First-principles data

Formula & Space group & Method & Energy per atom referenced to the P6522 structure [meV/atom] \\
\hline
alpha-cristobalite O$_{2}$Si & P4$_{1}$2$_{1}$2 & GGA-PBEsol & -6.69 \\